DFT results

According to DFT-LDA, the (111) cubic Ir3Rh surface (Pm-3m) (thickness t = 17.6 Å) (remark: doubtful: it includes the strain energy of another functional's geometry) has a surface energy of 2.8 J/m². At the HSE level, the (110) tetragonal Sc5PtNi4 surface (P4/mmm) (thickness t = 8.9 Å) shows a calculated band gap of 0.0 eV. According to r²SCAN, a neutral W-on-Nb antisite in NbWTi2C4 (R-3m) (32-atom cell, from the pure elements) has a formation energy of 1.3 eV. At the DFT-LDA level, the (100) surface of AcHO2 (P21/m) (8.7 Å film) shows a calculated smallest direct gap of 3.128 eV.